First-principles data

PBEsol on r²SCAN geometries run on vanadium nitride (VN) (space group P6̄m2), Ir_{V}, rich limits from the elemental reference phases or the onset of spontaneous vacancy formation, neglecting secondary compound phases (remark: not checked against measurements) finished: dissolution energy of Ir from bulk Ir (V-rich) = 5.02 eV, dissolution energy of Ir from bulk Ir (N-rich) = 2.26 eV
HSE06 on r²SCAN geometries run on amorphous In-Ga-Zn oxide (In:Ga:Zn = 1:3:2), In atom (bonded to 6 O at 2.10 to 2.52 Å), defect-free, quenched sample 8 (remark: such values missed their lab check, which had only other elements; a learned potential made the glass) finished: indium-115 quadrupolar coupling C_Q = -318 MHz
PBEsol on r²SCAN+rVV10 geometries run on Mo(110)/w-Al₀.₆₇Sc₀.₃₃N(0001)/Mo(110) capacitor in short circuit, 8 cation planes thick, ordered alloy with zigzag chains of the rarer cation, bcc Mo strained to fit the film, abrupt single-domain model, with 1 N removed and 1 O added for each outermost cation at its top interface, polarized toward the top interface (remark: not checked against measurements) finished: through-thickness electric field in the film (positive along P, negative against it) = 0.1 MV/cm
HSE06 on r²SCAN geometries run on a-InZnO (In:Zn = 1:2), Zn atom (bonded to 4 O; 3.77 Å from the defect) at an O vacancy with two H 4.1 and 4.2 Å away (charge 0; as two H on metals; the missing O was bonded to 4 In; the metals nearest to the vacant site are In at 2.3 Å, In at 2.6 Å, In at 2.6 Å, In at 2.8 Å and Zn at 3.0 Å) (remark: such values missed their lab check; a learned potential made the glass) finished: ⁶⁷Zn quadrupole coupling C_Q (eQV_zz/h) = -13.1 MHz
binary-encounter-Bethe (BEB) theory on Hartree-Fock orbitals with an ωB97M-V threshold run on gaseous BMe2(dmp), name: (3-dimethylaminopropyl)dimethylborane (remark: not checked against measurements) finished: total cross section for ionization by electron impact at 70 eV = 23.1 Å², total cross section for ionization by electron impact at 100 eV = 22.5 Å², total cross section for ionization by electron impact at 200 eV = 17.9 Å², total cross section for ionization by electron impact at 500 eV = 10.4 Å², total cross section for ionization by electron impact at 1000 eV = 6.31 Å²
r2SCAN run on Si (space group Fd-3m), interstitial Ga at the Frank partial of interstitial type, Burgers vector 1/3⟨111⟩, line along ⟨110⟩, fault plane (111), core structure: 5/7 ring, with every atom fourfold, one defect per 15.4 Å of line finished: distance between gallium and its closest atom in the bulk, charge +1 = 2.48 Å, q_Löwdin(Ga), bulk, defect charge +1 = -0.04 e
HSE06 on r²SCAN geometries run on a-InGaO (In:Ga = 1:1), In atom (bonded to 6 O at 2.09 to 2.24 Å), quenched structure 5, no defects (remark: such values missed their lab check, which had only other elements; a learned potential made the glass) finished: indium-115 quadrupolar coupling C_Q = -173 MHz
rev-vdW-DF2 run on subsurface interstitial B under the Si-terminated PtSi(011) surface, axes b < a < c, 1.3 B atoms/nm², most stable site up to 2.37 Å deep (remark: this method missed its lab check on pure metals; a host atom moved far off its site; reference state: metastable, as a structure with a displaced host atom lies lower) finished: energy with respect to surface-adsorbed B = 0.48 eV
PBEsol + Kubo-Greenwood run on Ni₂Al₃ intermetallic (space group P3̄m1), random substitution of nickel by nitrogen, 15% of Ni sites, equivalent to 6.0 per 100 total lattice sites, no thermal vibrations, isotropic average (remark: many defects may have changed form on relaxing) finished: residual electrical resistivity = 117 uOhm cm, ρ_res/c (c = defect concentration) = 20 μΩ cm per % of sites
harmonic transition-state theory on RPBE//rev-vdW-DF2 run on SiH₂CH₃–H bond-breaking step SiH₃CH₃* → SiH₂CH₃* + H* on Si-terminated t-WSi₂(112) with 4.0 N(CH₃)₂ nm⁻² preadsorbed, slab cell with a surface area of 1.24 nm² (remark: the reactant is unbound in this method, so this means little) finished: decadic logarithm of the forward rate coefficient in s⁻¹ at 200 °C = -6.3, decadic logarithm of the forward rate coefficient in s⁻¹ at 300 °C = -3.3, decadic logarithm of the forward rate coefficient in s⁻¹ at 400 °C = -1.2
DD-PBE0 on HSE06 geometries run on zinc-blende GaP, O_{P}-Hᵢ associate, charge +1, spin 1/2, about Cs symmetry, nucleus: P with 4 Ga at 2.33 to 2.36 Å, 2.33 Å from the atom with the most spin, mean of 2 alike (remark: this charge is never the stable one) finished: spin density integrated over the atom's Voronoi cell = 0.050 electrons
a collision-limit estimate on ωB97M(2)//PBE0-D3(BJ) run on gas-phase reaction AlMeCl2(NMe3) → AlMeCl2 + NMe3 (remark: not checked against measurements) finished: upper bound on log10(k∞/s⁻¹) at 200 °C = 1.9, upper bound on log10(k∞/s⁻¹) at 300 °C = 4.9, upper bound on log10(k∞/s⁻¹) at 400 °C = 6.9
transition-state theory on RPBE with r²SCAN+rVV10's prefactor run on one W adatom at the A step of Re(0001), the step with a square microfacet (remark: the same calculation in r2SCAN+rVV10 missed its lab check on barriers; the prefactor is assumed, and may be tenfold off) finished: step-edge exchange rate per path for adatom descent at 25 °C = 0.39 s⁻¹, step-edge exchange rate per path for adatom descent at 100 °C = 150 s⁻¹, step-edge exchange rate per path for adatom descent at 250 °C = 130000 s⁻¹, step-edge exchange rate per path for adatom descent at 400 °C = 5.4e+06 s⁻¹
rev-vdW-DF2//r²SCAN+rVV10 run on B2H6 adsorbed on GaN(0001), with NH2 on three in four of the top Ga atoms and NH3 on the rest, coverage 0.95 per nm², intact (remark: not checked against measurements; the slab has an unscreened polarization field) finished: adsorption energy (negative if bound) = -0.23 eV
r²SCAN+rVV10 run on amorphous SiOₓ with x = 1.5 (modelled as Si44O66), one NH3 molecule, at one cell's bottleneck, in a ring of 10 Si and 4 O atoms, centred 1.7 Å from the nearest atom of the undisturbed glass, closest contact H to O 1.98 Å, at the transition state (remark: the glass is a bond-switching model; for the intact gas, which may also react with the glass; a lower path may be missing) finished: molecular Bader charge = 0.02 e, longest molecular bond length = 1.027 Å, maximum displacement magnitude among the glass matrix atoms = 0.84 Å, glass strain energy = 1.52 eV
rev-vdW-DF2//r²SCAN+rVV10 run on clean Si(001)-2×1 at an in-plane strain of −3.0%, neutral Sb atom on Si's site, in-plane supercell area 2.22 nm² (remark: r2SCAN+rVV10 missed its lab check; may include the trapping of the dopant's carrier) finished: segregation energy to the first (top) atomic layer from the 9th (negative = energetically favored) = -1.72 eV, energy of the atom in the second layer relative to the ninth layer = -0.54 eV, E(layer 3, between dimer rows) − E(layer 9) = -0.25 eV, energy of the atom in the third layer under a dimer row relative to the ninth layer = -0.21 eV, segregation energy from the ninth to the fourth atomic layer (between the dimer rows), negative if favourable = -0.29 eV, E_seg(9→4), site below a dimer row, negative = favourable = -0.15 eV